Calculated properties

PET-OMAD-S+D3(BJ) (machine-learned potential) predicts that tetragonal Ti₂SiN₄ (I4̄2d, No. 122) has a lowest zone-center optical phonon frequency (negative if imaginary) of 113.6 cm-1.